DFT results

According to DFT-LDA, Yb-doped wurtzite GaN with Yb on 4.17% of cation sites (0 GPa, one Ga<sub>46</sub>Yb<sub>2</sub>N<sub>48</sub> quasirandom supercell, lowest of the unconstrained ferroelectric switching paths found, 48 formula units) (remark: not checked against measurements) has a ferroelectric switching barrier of 114.7 meV per formula unit.

According to harmonic transition-state theory on optB88-vdW//rev-vdW-DF2, CHNH* → HCN* + H* on the Sc/Si-terminated ScSi(010) surface (lattice constants c < a < b) (remark: the same calculation in rev-vdW-DF2 missed its lab check on barriers) has a log10 of the forward rate constant in s⁻¹ at 200 °C of -0.5, a log10 of the forward rate constant in s⁻¹ at 300 °C of 1.9, a log10 of the forward rate constant in s⁻¹ at 400 °C of 3.7 and a log10 of the reverse rate constant in s⁻¹ at 300 °C, per site at unit coverages of -0.4.

According to HSE06 on r2SCAN geometries, heavily Te-doped 4H-SiC (P6_3mc) with 2.78% substitution on the C sublattice (1.3×10²¹ cm⁻³) (periodic array of neutral dopants, site beside 4 Si (hexagonal), at the undoped r2SCAN lattice, site symmetry m, no spin-orbit coupling) (remark: not checked against measurements; another form is close in energy, and other methods may prefer it; the valence band edge is ill-defined) has a dopant-induced energy shift of the lowest-lying state split from the valence-band edge of -0.401 eV, a SW of the lowest VBM sublevel of 14 %, an energy shift upon doping of the second-lowest component of the split valence band maximum of -0.315 eV, a SW of the 2nd-lowest VBM sublevel of 27 %, a shift on doping of the third-lowest level into which the valence band edge splits of 0.214 eV and a spectral weight of the third-lowest level into which the valence band edge splits of 33 %.

According to rev-vdW-DF2, the elementary step CH<sub>3</sub>N(C)CH<sub>3</sub>* + * → CH<sub>3</sub>N(C)CH<sub>2</sub>* + H* on Co(0001) has a length of the breaking C-H bond in the transition state of 1.54 angstrom, a transition-state imaginary-mode wavenumber with immobile slab atoms, sign dropped of 993 1/cm, a net QTAIM charge on the adsorbate in the transition state of -0.55 e and a ZPE difference between transition state and initial state of -0.16 eV.

At the rev-vdW-DF2 level, an ordered monolayer of the carboxylic acid C9H18O2 (R-COOH → RCOO* + ½ H2, R = octyl) on clean Cu(111) single-crystal surface (3.64 molecules/nm², 1 per cell) (remark: not checked against measurements) shows a grafting energy per molecule from the vapour onto the ungrafted surface (favourable when negative) of -1.20 eV, a reaction energy per unit area relative to the uncoated surface and gas-phase molecules (negative = favorable) of -4.4 eV/nm² and a WF of the uncoated surface of 5.07 eV.

According to DFT (r2SCAN), a Ga atom (neighbours O at 1.82, 1.83 and 1.88 Å; nearest metal Ga at 3.04 Å; 1.84 Å from the defect) with the most spin in its sphere at an O vacancy (charge +1; the missing O was bonded to 1 Ga and 2 Zn; nearest metals Ga at 1.8 Å, Zn at 2.0 Å, Zn at 2.2 Å, In at 2.9 Å and Ga at 3.4 Å) in amorphous oxide with a metal composition of In:Ga:Zn = 5:1:3 (remark: not checked against measurements; a learned potential made the glass; this method's Ga and In couplings were 30 to 70% too small in two measured radicals; the isotropic part lacks core polarization; this form is never the stable one in HSE06) has a ⁶⁹Ga isotropic HFC constant of 903 MHz, a smallest-magnitude principal component of the ⁶⁹Ga HFC tensor of 852 MHz, a ⁶⁹Ga hyperfine principal value (intermediate in magnitude) of 854 MHz and a principal ⁶⁹Ga hyperfine coupling constant of largest magnitude of 1003 MHz.

According to hybrid DFT (HSE06), Sn on Hf's site next to a vacancy of O in monoclinic HfO2 in P21/c (on the O site with 3 Hf neighbours at a mean 2.08 Å, net spin 0 μB at charge 0 and 1 μB at charge -1) has a charge-state transition level (0/-1) referenced to the VBM of 4.69 eV and a charge-state transition level (0/-1) under the CBM of 1.03 eV.

According to HSE06 (relaxed in HSE06), F_O in amorphous In-Ga oxide (In:Ga = 1:1) (at an O site originally bonded to Ga at 1.82 Å, In at 2.03 Å, Ga at 2.11 Å) (remark: a learned potential made the glass; not checked against measurements; one site in one model) has an O-vacancy filling reaction energy vs. ½F<sub>2</sub> (q<sub>empty</sub> = 0, q<sub>filled</sub> = +1, E<sub>F</sub> at CBM, favorable below zero) of -3.62 eV.